r2SCAN predicts that Ca5CuIn4 in P4/mmm has a reflection dip wavelength λ<sub>dip</sub> of 510 nm and a reflectance at the dip minimum of 51 %. r2SCAN+rVV10 gives SnCaSr<sub>2</sub>N in P4/mmm a reflection dip wavelength λ<sub>dip</sub> of 560 nm and a reflectance at the dip minimum of 20 %. r2SCAN predicts that GaIrTi in P-62m has a reflection dip wavelength λ<sub>dip</sub> of 410 nm and a reflectance at the dip minimum of 47 %. r2SCAN predicts that Sn<sub>4</sub>Zn<sub>3</sub>PdBa<sub>2</sub> in P-4m2 has a reflection dip wavelength λ<sub>dip</sub> of 740 nm and a reflectance at the dip minimum of 48 %. r2SCAN predicts that SnIn<sub>2</sub>Ir<sub>2</sub>RhY<sub>3</sub> in Amm2 has a reflection dip wavelength λ<sub>dip</sub> of 610 nm and a reflectance at the dip minimum of 42 %. r2SCAN gives Sc<sub>8</sub>CO<sub>4</sub>N<sub>3</sub> in R-3m a reflection dip wavelength λ<sub>dip</sub> of 540 nm and a reflectance at the dip minimum of 3 %. r2SCAN+rVV10 gives Ba<sub>2</sub>GeBiAs in P2<sub>1</sub>/m a reflection dip wavelength λ<sub>dip</sub> of 540 nm and a reflectance at the dip minimum of 33 %. r2SCAN gives SrMgNi8Sn4 in I422 a reflection dip wavelength λ<sub>dip</sub> of 440 nm and a reflectance at the dip minimum of 37 %. r2SCAN predicts that Ga<sub>2</sub>MnBaGe in P4/mmm has a reflection dip wavelength λ<sub>dip</sub> of 520 nm and a reflectance at the dip minimum of 48 %. r2SCAN gives ZnAuMg<sub>3</sub> in Imma a reflection dip wavelength λ<sub>dip</sub> of 610 nm and a reflectance at the dip minimum of 70 %. r2SCAN gives SnRu<sub>5</sub>Sc<sub>4</sub> in P4/mmm a reflection dip wavelength λ<sub>dip</sub> of 650 nm and a reflectance at the dip minimum of 33 %. r2SCAN predicts that AgSr<sub>2</sub>GeSi<sub>2</sub> in Fmmm has a reflection dip wavelength λ<sub>dip</sub> of 400 nm and a reflectance at the dip minimum of 41 %. r2SCAN gives Y2Pd4GaSn3 in P-4m2 a reflection dip wavelength λ<sub>dip</sub> of 400 nm and a reflectance at the dip minimum of 35 %. r2SCAN predicts that VNi<sub>3</sub>S<sub>4</sub> in P-43m has a reflection dip wavelength λ<sub>dip</sub> of 450 nm and a reflectance at the dip minimum of 34 %. r2SCAN gives Re<sub>2</sub>Lu<sub>5</sub>C<sub>7</sub> in Cmmm a reflection dip wavelength λ<sub>dip</sub> of 540 nm and a reflectance at the dip minimum of 40 %. r2SCAN predicts that InZn<sub>2</sub>Rh in I-4m2 has a reflection dip wavelength λ<sub>dip</sub> of 580 nm and a reflectance at the dip minimum of 47 %.